Ni5Si2(110) surface (Cccm), film thickness 10.0 Å by r²SCAN → average DOS within approximately ±0.2 eV of the Fermi level 0.677 states/eV per atom
Rh2B(010) surface (Pnma), film thickness 3.8 Å by PBEsol → average DOS within approximately ±0.2 eV of the Fermi level 1.438 states/eV per atom
Sb4SeTe5 (Imm2) by r²SCAN+D4 → average DOS within approximately ±0.2 eV of the Fermi level 0.639 states/eV per atom
Rh2Cu2Zn3 (R-3m), (0001) surface, 6.0 Å film by r²SCAN → average DOS within approximately ±0.2 eV of the Fermi level 0.685 states/eV per atom
RhPtNi2 (I-4m2) by PBEsol+SOC → average DOS within approximately ±0.2 eV of the Fermi level 1.743 states/eV per atom, highest spin magnetic moment among all atomic sites 0.512 μB, maximum magnitude of the site-projected orbital moment 0.030 μB
HfTa2C2 (Immm) by WC → average DOS within approximately ±0.2 eV of the Fermi level 0.297 states/eV per atom
Ti5AuIn4 (P4/mmm), (110) surface, 8.3 Å film by r²SCAN → average DOS within approximately ±0.2 eV of the Fermi level 1.174 states/eV per atom
MoIr4Cu3Al4(100) surface (C2), film thickness 12.2 Å by PBEsol → average DOS within approximately ±0.2 eV of the Fermi level 0.581 states/eV per atom